Q: What does r2SCAN give for KSe$_2$Ta [P6$_3$/mmc]?
A: The static relative permittivity is 12.

Task: estimate the r2SCAN+rVV10 result for AgCsF$_4$ [I4/mcm].
Answer: density 4.50 g/cm^3, formation energy with respect to competing phases 34 meV/atom and atomization energy per atom 3.18 eV/atom

Task: estimate the r2SCAN+rVV10 result for Ge$_2$InLiSe$_4$ [C2/m].
Answer: formation energy -0.6 eV/atom

Q: What does r2SCAN+D4 give for AlI$_5$Sb [P$\bar{1}$]?
A: The formation energy is -0.5 eV/atom.

Q: What does r2SCAN+rVV10 give for gratonite (As$_4$Pb$_9$S$_{15}$)?
A: The density is 6.17 g/cm^3 and the atomization energy per atom is 3.58 eV/atom.
In the lab, it shows a density of 6.22 g/cm³ (gratonite, specific gravity of mineral).

Q: What does r2SCAN, static, by perturbation theory give for Li$_3$O$_4$V [Pmn2$_1$]?
A: The powder average of the second-order non-linear coefficient d at zero frequency is 1.51 pm/V and the maximum co-polarised NLO coefficient d in the static limit is 2.16 pm/V.

Task: estimate the isotropic Eliashberg theory in r2SCAN result for LiS$_4$Ta$_2$ [P$\bar{3}$m1].
Answer: isotropic Eliashberg T$_c$ (r2SCAN) 3.6 K

Task: estimate the PBEsol with the coupling to phonons result for LiZrRuSn [F-43m].
Answer: electronic specific heat coefficient γ 22.79 mJ/(mol K²)

Task: estimate the r2SCAN result for CaPtB [P-6m2].
Answer: total magnetic moment per atom 0.0 μB/atom

Q: What does r2SCAN, of the electrons alone, at long wavelengths give for KNaO$_6$P$_2$ [P1]?
A: The linear birefringence is 0.029 and the refractive index is 1.501.

Q: What does HSE06 give for As$_2$BaIn$_2$ [P6$_3$/mmc]?
A: The calculated E$_g$ is 0.0 eV.

Task: estimate the a calculation of effective masses (r2SCAN on HSE06's structure, without spin-orbit coupling) result for cubic double perovskite Ba$_2$BiO$_6$Y.
Answer: minimum eigenvalue of the hole effective-mass tensor 2.18 m_e, m$_h$* along the heaviest direction 2.18 m_e, vertical energy spacing from the valence band edge to the next band below 0.00 eV, minimum CB to CB+1 separation ΔE$_{min}$ around the CBM 2.16 eV and closest approach in energy of the top valence band to the next lower band around the VBM 0.00 eV